Calculated properties

Compound, System, Method, Remark, Result
"acetic acid adsorbed on hydroxylated monoclinic ZrO2(001), with 7.5 bridging OH per nm²", "molecular adsorbate, areal density 0.93 nm⁻²", rev-vdW-DF2//r²SCAN+rVV10, "not checked against measurements; at best metastable, as a reacted form is lower in r2SCAN+rVV10", adsorption energy (negative if bound) -1.18 eV
HI adsorbed on Ir(111) precovered with 3.1 acac per nm², "1.61 nm² cell, acac: acetylacetonate", rev-vdW-DF2, this method missed its lab check on clean surfaces; the layer has a lower arrangement that the search missed; the search may have missed a lower arrangement of the layer, adsorption energy (negative if bound) -0.24 eV
HCHO adsorbed on Mo(110) already carrying 10.7 O adatoms per square nanometre, surface cell area 1.12 nm², rev-vdW-DF2, this method missed its lab check on clean surfaces; the layer has a lower arrangement that the search missed, adsorption energy (negative if bound) -2.02 eV
"SiH₂Cl₂/Ge(111):Cl, with each top-layer Ge bonded to a single Cl", "molecular adsorbate, areal density 0.80 nm⁻²", r²SCAN+rVV10, not checked against measurements, adsorption energy (negative if bound) -0.24 eV
CH3 adsorbed on Al/Co-terminated CoAl(110) precovered with 7.7 CH3 per nm², 0.91 nm² cell, r²SCAN+rVV10//rev-vdW-DF2, the same calculation in rev-vdW-DF2 missed its lab check on clean surfaces; the energy of spin polarization is rev-vdW-DF2's; the program warned about an electronic state; the slab's lower magnetic state isn't used, adsorption energy (negative if bound) -1.17 eV; change in adsorption energy from the clean surface (positive if weaker) 1.15 eV
TiCl4 adsorbed on Si-terminated C54-TiSi2(111) precovered with 17.6 H per nm², 1.36 nm² cell, optB88-vdW//rev-vdW-DF2, the same calculation in rev-vdW-DF2 missed its lab check on clean surfaces; the surface itself rearranges; the layer has a lower arrangement that the search missed; the search may have missed a lower arrangement of the layer; may include a further rebuilding of the surface, adsorption energy (negative if bound) -0.56 eV
RhF6 adsorbed on Al/Rh-terminated RhAl(110) precovered with 15.8 Rh per nm², 1.01 nm² cell, rev-vdW-DF2, this method missed its lab check on clean surfaces; the surface itself rearranges; the program warned about an electronic state, adsorption energy (negative if bound) -4.22 eV
CH₃NCH₂ adsorbate on the Co/Si-terminated CoSi₂(110) facet, -, r²SCAN+rVV10//rev-vdW-DF2, the same calculation in rev-vdW-DF2 missed its lab check, "adsorption energy (negative if bound) -2.09 eV; formation energy (against CH4(g), NH3(g) and H2(g)) 1.40 eV"
BCl₃ on (111)-oriented diamond with a single hydrogen atom bonded to every surface carbon, "molecular adsorbate, areal density 1.14 nm⁻²", rev-vdW-DF2//r²SCAN+rVV10, not checked against measurements, adsorption energy (negative if bound) -0.28 eV
"ZrCp(NMe2)3 adsorbed on aminated monoclinic HfO2(001), with 3.8 bridging NH2 and 3.8 bridging OH per nm²", "molecular adsorbate, areal density 0.95 nm⁻²", HSE06-D3//r²SCAN+rVV10, "not checked against measurements; the surface is metastable, as it has a lower form", adsorption energy (negative if bound) -1.29 eV
"Hf(NEtMe)4 adsorbed on Si(100)-(2×1), with one F on each dimer atom", "molecular adsorbate, areal density 0.42 nm⁻²", rev-vdW-DF2//r²SCAN+rVV10, "not checked against measurements; partly dissociated, with a bond stretched by over 18%; at best metastable, as a reacted form is lower in r2SCAN+rVV10", adsorption energy (negative if bound) -1.01 eV
N2H4 adsorbed on Rh(211) precovered with 1.7 (EtCp) per nm², 1.78 nm² cell, optB88-vdW//rev-vdW-DF2, the same calculation in rev-vdW-DF2 missed its lab check on clean surfaces, adsorption energy (negative if bound) -1.45 eV
Ru(acac)3 adsorbed on H-precovered Ru(10-15) (8.9 H/nm²), "1.69 nm² cell, acac: acetylacetonate", rev-vdW-DF2, this method missed its lab check on clean surfaces, adsorption energy (negative if bound) -3.71 eV; change in adsorption energy from the clean surface (positive if weaker) 1.88 eV
"Si₂H₆/hydroxylated bixbyite In₂O₃(111), bridging OH density 3.4 nm⁻²", "molecular adsorbate, areal density 0.56 nm⁻²", HSE06-D3//r²SCAN+rVV10, "not checked against measurements; at best metastable, as a reacted form is lower in r2SCAN+rVV10; a bond of the surface opens", adsorption energy (negative if bound) -0.94 eV
CH4 adsorbed on bare Ag(111), "coverage 0.87 per nm², intact", r²SCAN+rVV10, this method missed its lab check, adsorption energy (negative if bound) -0.16 eV
CO* on rutile GeO₂(110) fluorinated with 5.6 on-top and 5.6 bridging F per nm², "molecular adsorbate, areal density 0.93 nm⁻²", HSE06-D3//r²SCAN+rVV10, not checked against measurements; depends on the slab's thickness, adsorption energy (negative if bound) -0.17 eV
Al(acac)I2 adsorbed on Al/Cu-terminated η2-CuAl(001) (axes b < c < a), acac: acetylacetonate, RPBE//rev-vdW-DF2, "the same calculation in rev-vdW-DF2 missed its lab check; some starts fell apart, so it may be short-lived", "adsorption energy (negative if bound) -0.40 eV; formation energy (against Al(s), CH4(g), H2O(g), HI(g) and H2(g)) 2.12 eV"
dicobalt hexacarbonyl tert-butylacetylene adsorbed on a free monolayer of WS2, "coverage 0.72 per nm², intact", rev-vdW-DF2//r²SCAN+rVV10, not checked against measurements, adsorption energy (negative if bound) -0.72 eV
AlH₂I/NiAl(100) (Al-terminated), -, optB88-vdW//rev-vdW-DF2, the same calculation in rev-vdW-DF2 missed its lab check, "adsorption energy (negative if bound) -2.81 eV; formation energy (against Al(s), HI(g) and H2(g)) -3.06 eV"
BF₃ adsorption complex on clean Al(111), "molecular adsorbate, areal density 0.91 nm⁻²", rev-vdW-DF2, the same calculation in r2SCAN+rVV10 missed its lab check, adsorption energy (negative if bound) -0.17 eV
HNMe2 adsorbed on bare zinc-blende ZnS(110), "molecular adsorbate, areal density 0.82 nm⁻²", r²SCAN+rVV10, this method missed its lab check, adsorption energy (negative if bound) -1.48 eV
Si₂Cl₆ adsorbed on the clean β-Si₃N₄(0001) surface, "molecular adsorbate, areal density 0.67 nm⁻²", r²SCAN+rVV10, "not checked against measurements; partly dissociated, with a bond stretched by over 18%; the surface is metastable, as it has a lower form; at best metastable, as a reacted form is lower in r2SCAN+rVV10", adsorption energy (negative if bound) -3.81 eV
SiMe4 adsorbed on bare Cu(100), "coverage 0.99 per nm², intact", rev-vdW-DF2, the same calculation in r2SCAN+rVV10 missed its lab check, adsorption energy (negative if bound) -0.39 eV
"GaMe3 adsorbed on GaAs(100)-(2×2), ending in As-S pairs", "molecular adsorbate, areal density 0.78 nm⁻²", r²SCAN+rVV10, "not checked against measurements; at best metastable, as a reacted form is lower in r2SCAN+rVV10", adsorption energy (negative if bound) -0.82 eV
Ni(EtCp)2 adsorbed on Ni/Si-terminated NiSi(111) precovered with 7.8 Ni per nm², surface cell area 1.54 nm², optB88-vdW//rev-vdW-DF2, "the same calculation in rev-vdW-DF2 missed its lab check on clean surfaces; an adsorbate's ring lies on the surface, and has nearly left its metal", adsorption energy (negative if bound) -2.70 eV
CH₃CH₂CH₃/Ni₂Al₃(10-11) (Al-terminated), -, optB88-vdW//rev-vdW-DF2, the same calculation in rev-vdW-DF2 missed its lab check, adsorption energy (negative if bound) -0.37 eV; formation energy (against CH4(g) and H2(g)) 0.97 eV
"pyridine adsorbed on fluorinated α-Al2O3(0001), with 5.1 terminal F and 5.1 bridging F per nm²", "coverage 0.73 per nm², intact", HSE06-D3//r²SCAN+rVV10, not checked against measurements; a bond of the surface opens, adsorption energy (negative if bound) -1.90 eV
AlMe2(OiPr) adsorbed on a free monolayer of WSe2, "molecular adsorbate, areal density 0.66 nm⁻²", ωB97M-V//r²SCAN+rVV10, "not checked against measurements; counts from the monomer, though the vapour can be largely dimers", adsorption energy (negative if bound) -0.79 eV
adsorption of TaCl₅ on Ta-terminated θ-TaN(0001) (bare), "molecular adsorbate, areal density 1.12 nm⁻²", rev-vdW-DF2, "the same calculation in r2SCAN+rVV10 missed its lab check; partly dissociated, with a bond stretched by over 18%; the surface is metastable, as it has a lower form; at best metastable, as a reacted form is lower in r2SCAN+rVV10", adsorption energy (negative if bound) -4.78 eV
AlEt3 adsorbed on bare In0.5Ga0.5As(110), "coverage 0.69 per nm², intact", rev-vdW-DF2//r²SCAN+rVV10, "the same calculation in r2SCAN+rVV10 missed its lab check; the alloy is an ordered stand-in; counts from the monomer, though the vapour can be largely dimers", adsorption energy (negative if bound) -1.24 eV
atomic Cl adsorbed on Ni-terminated δ-Ni2Si(100) (axes b < a < c) precovered with 5.7 Cl per nm², 1.05 nm² cell, r²SCAN+rVV10//rev-vdW-DF2, the same calculation in rev-vdW-DF2 missed its lab check on clean surfaces, adsorption energy (negative if bound) -3.39 eV; change in adsorption energy from the clean surface (positive if weaker) 0.29 eV
CH₄ on clean anatase TiO₂(001), "molecular adsorbate, areal density 0.78 nm⁻²", rev-vdW-DF2//r²SCAN+rVV10, "the real surface's reconstruction is left out; the surface is metastable, as it has a lower form", adsorption energy (negative if bound) -0.14 eV